First-principles data

Formula	Space group	Functional	Remark	Result
La6BiPSe4	C2/m	DFT-HSE06	-	density of states within about 0.4 eV of the Fermi level 0.376 states/eV per atom
Ca6AlPbO2	Fm-3m	SG4	-	density of states within about 0.4 eV of the Fermi level 0.514 states/eV per atom; shear modulus (Hill average) 32.72 GPa; Young's modulus (Hill average) 81.86 GPa; highest zone-centre vibration of the computed cell 327.9 cm⁻¹; energy of mixing from Ca3AlO and Ca3PbO in the Pm-3m structure 11.37 meV/atom; Poisson's ratio (Hill average) 0.251
In3Ga2B2Bi7	R3m	DFT-PBEsol	-	density of states within about 0.4 eV of the Fermi level 0.229 states/eV per atom
Sc4LiMg	P-1	r2SCAN+D3(BJ)	doubtful: the cells may differ in a second way, such as a distortion that only some of them made, so their differences needn't come from the stated change	density of states within about 0.4 eV of the Fermi level 1.129 states/eV per atom; energy of mixing from Sc2Mg and Sc2Li in the Cmcm structure -1.214 meV/atom
FeGe	Pm-3m	DFT-PBEsol	-	density of states within about 0.4 eV of the Fermi level 0.565 states/eV per atom; highest zone-centre vibration of the computed cell 299.3 cm⁻¹
Ba3Mg2ZnCu6	C2/m	r2SCAN+SOC	-	density of states within about 0.4 eV of the Fermi level 0.496 states/eV per atom
TaNbWMo	I4/mmm	HSE12s	-	density of states within about 0.4 eV of the Fermi level 0.653 states/eV per atom; highest zone-centre vibration of the computed cell 256.8 cm⁻¹
TaPt2S3Te2Se	Cm	rVV10	-	density of states within about 0.4 eV of the Fermi level 0.442 states/eV per atom; shear modulus (Hill average) 22.16 GPa; Young's modulus (Hill average) 56.96 GPa; highest zone-centre vibration of the computed cell 355.8 cm⁻¹; energy of mixing from TaPt2S3Se3 and TaPt2S3Te3 in the Cm structure -13.41 meV/atom; Poisson's ratio (Hill average) 0.285